Cs6AuI2Br3 (C2/m); r2SCAN+rVV10 shifted to the HSE06 gap; refractive index in the long-wavelength limit 1.74; high-frequency dielectric constant 3.02; refractive index n (λ = 589 nm) 1.79; long-wavelength refractive-index anisotropy 0.001; birefringence value (Δn) at λ = 589 nm 0.002; Abbe value 19
orthorhombic Sc2Ni2Ga (#65); r²SCAN; DOS(E_F) 0.56 per eV per atom
double perovskite La2NiRuO6; r2SCAN+U; dE_g/dP -8.1 meV/GPa; calculated band gap volume deformation potential 1.33 eV; calculated logarithmic volume derivative of the minimum direct bandgap 0.04 eV; log-log slope of magnetic moment versus volume 0.28; bulk modulus 164 GPa
orthorhombic Mn5Sb2 (#72); r²SCAN; enthalpy of formation -0.1 eV atom⁻¹
LaYS3 (Pnma); r2SCAN+rVV10; avg. Bader vol. (La) 21.5 Å³; avg. Bader vol. (Y) 14.0 Å³; avg. Bader vol. (S) 29.9 Å³
cubic VMoF6 (#225); r2SCAN+U; shortest V–F distance 1.93 Å; shortest Mo–F distance 2.06 Å
monoclinic BiAsSe3 (#11); r2SCAN+rVV10; electron DOS effective mass 0.48 m0; N_c at 300 K 8.2e+18 cm^-3; ΔE to next CB 0.43 eV; hole effective mass m_p* 0.36 m0; hole DOS mass m_dh 0.58 m0; valence band effective density of states N_v at 300 K 1.1e+19 cm^-3
tetragonal MnRhPdSn (#119); r²SCAN; avg. Bader vol. (Mn) 11.2 Å³; avg. Bader vol. (Rh) 18.3 Å³; avg. Bader vol. (Pd) 17.4 Å³; avg. Bader vol. (Sn) 16.3 Å³
orthorhombic LuOsB2 (#62); r²SCAN; unscreened intraband plasma energy 2.02 eV; smallest principal Drude plasma energy ħω_p 1.86 eV; energy of the lowest plasmon mode 21.32 eV; solar absorptance α_s (opaque) 52 %; daylight transmission at 10 nm thickness 24 %; hyperbolic bandwidth 0.00 eV
monoclinic Cs2TiBr4Cl2 (#12); r2SCAN+rVV10; principal component of the electric field gradient at the cesium site 2.30 ×10²¹ V/m²; electric field gradient asymmetry η at the cesium nucleus 0.65; modulus of the cesium nuclear quadrupole coupling e²Qq/h 0.191 MHz; maximum cesium nuclear quadrupole resonance (NQR) frequency 0.039 MHz; principal component of the electric field gradient at the titanium site -2.29 ×10²¹ V/m²; electric field gradient asymmetry η at the titanium nucleus 0.07
monoclinic Na3Ca2RhO6 (#12); r²SCAN; Néel temperature 34 K; mean-field transition temperature T_MF 50 K; paramagnetic Curie–Weiss temperature 9.4 K; width of the magnon spectrum 23 meV; spin-wave velocity v_sw (maximum) 4.9 km s⁻¹; minimum spin-wave velocity 1.8 km s⁻¹
cubic HoNi4Cd (#216); r²SCAN; shortest Ni–Ni bond length 2.43 Å; shortest Ni–Cd distance 2.87 Å; shortest Ho–Ni distance 2.88 Å
cubic Ca4P6N12S (#217); r²SCAN; B/G 2.50; longitudinal speed of sound 9.00 km s⁻¹; S-wave velocity V_S 4.60 km s⁻¹; mean sound speed 5.15 km s⁻¹; θ_D 634 K; lower limit of lattice thermal conductivity 1.7 W/mK
monoclinic AgCoSe2 (#12); r²SCAN; enthalpy of formation -0.2 eV atom⁻¹
trigonal PaRhSbH (#156); r2SCAN shifted to the HSE06 gap + SOC; ordinary index n_o at 589 nm (E ⊥ c) 4.10; real part of the refractive index for E ∥ c at 589 nm 4.36
monoclinic Na3AgCl6 (#14); r2SCAN+rVV10; shortest Ag–Cl distance 2.34 Å; shortest Na–Cl distance 2.65 Å
tetragonal Fr2RbPdF6 (#139); r²SCAN; electron DOS effective mass 18 m0; N_c at 300 K 1.8e+21 cm^-3; splitting between the lowest CB and the next like-spin CB 0.50 eV; hole DOS mass m_dh 27 m0; valence band effective density of states N_v at 300 K 3.5e+21 cm^-3; spacing between the uppermost valence band and the next one of like spin 1.15 eV
CaPdO3 (P6322); r²SCAN; average volume per atom 14 A^3/atom
tetragonal SrRuZn2Ga (#123); r²SCAN; reflectivity at 450 nm 40 %; reflectivity at 550 nm 36 %; reflectivity at 633 nm 30 %; reflectivity at 650 nm 28 %
rhombohedral Cs2CrTe3O12 (#166); r²SCAN; average electron effective mass 1.90 m0
La3MnC3 (Cmcm); r²SCAN; avg. Bader vol. (La) 21.9 Å³; avg. Bader vol. (Mn) 14.0 Å³; avg. Bader vol. (C) 17.1 Å³
monoclinic Pb3Zr2TiO9 (#8); r²SCAN; mean net atomic charge of Pb from Bader analysis 1.39 e; mean net atomic charge of Zr from Bader analysis 2.66 e; mean net atomic charge of Ti from Bader analysis 2.31 e; mean net atomic charge of O from Bader analysis -1.31 e
V6PtAu (Pm-3); r²SCAN; shear modulus of elasticity 101 GPa; E-modulus 255 GPa; Poisson's ratio ν 0.27; theoretical density 10.2 g/cm³; bulk modulus 183 GPa; universal anisotropy index A^U 0.41
monoclinic SrPd3Au9 (#12); r²SCAN; imaginary part of the dielectric constant due to interband transitions at 0.5 eV 53; imaginary part of the dielectric constant due to interband transitions at 0.75 eV 44; imaginary part of the dielectric constant due to interband transitions at 1 eV 37; imaginary part of the dielectric constant due to interband transitions at 1.25 eV 25; imaginary part of the dielectric constant due to interband transitions at 1.5 eV 19; imaginary part of the dielectric constant due to interband transitions at 2 eV 14
orthorhombic Ag3GaAl2 (#59); r²SCAN (remark: metallic, and in good metals electrons carry most of the heat); B/G 2.45; longitudinal speed of sound 4.47 km s⁻¹; S-wave velocity V_S 2.30 km s⁻¹; mean sound speed 2.57 km s⁻¹; θ_D 301 K; lower limit of lattice thermal conductivity 0.78 W/mK
monoclinic C7H18N2O6 (#4); r2SCAN+rVV10; mean net atomic charge of C from Bader analysis 0.69 e; mean net atomic charge of H from Bader analysis 0.28 e; mean net atomic charge of O from Bader analysis -1.27 e; mean net atomic charge of N from Bader analysis -1.13 e
trigonal Rb3LaAs2O6 (#164); r²SCAN; shortest As–O distance 1.77 Å; shortest La–O distance 2.40 Å; shortest Rb–O distance 3.02 Å
triclinic Ag2PdAlF6 (#2); r²SCAN; shortest Al–F distance 1.78 Å; shortest Pd–F distance 2.15 Å; shortest Ag–F distance 2.37 Å
triclinic C18H14Cl2N2O2 (#2); r2SCAN+rVV10; calculated bandgap energy 3.4 eV
rhombohedral SrCaPdAl (#160); r2SCAN+rVV10; imaginary part of the dielectric constant due to interband transitions at 0.5 eV 66; imaginary part of the dielectric constant due to interband transitions at 0.75 eV 19; imaginary part of the dielectric constant due to interband transitions at 1 eV 12; imaginary part of the dielectric constant due to interband transitions at 1.25 eV 16; imaginary part of the dielectric constant due to interband transitions at 1.5 eV 9.8; imaginary part of the dielectric constant due to interband transitions at 2 eV 4.2
rhombohedral NaPmS2 (#166); r²SCAN; average electron effective mass 0.55 m0
BaSb2 (Pc), 121Sb Mössbauer spectrum; r2SCAN+rVV10; mean IS (vs. InSb) -0.79 mm/s